Computed values

intermetallic Ca₂Ni₃Cu (R3̄m)
functional: r²SCAN
plasma frequency ω_p: 3.6 eV
rms Fermi velocity: 0.33 ×10⁶ m/s
logarithmic average phonon frequency ω_log: 17 meV
ħω̄_2: 18 meV
λ⟨ω²⟩: 85 meV²
energy below which phonons contribute 50% of the EPC constant λ: 18 meV